DFT results

| compound | space group | case | functional | result |
|---|---|---|---|---|
| CSi3 | P3m1 | - | PBE | D(E) averaged from about 0.2 eV below to about 0.2 eV above EF 0.213 states/eV per atom; average vF 5.152 10⁵ m/s |
| 4H-zinc(II) sulfide | #186 | started as P63mc | PBE | ΔE (vs. Cm phase) 0.59 meV atom⁻¹ |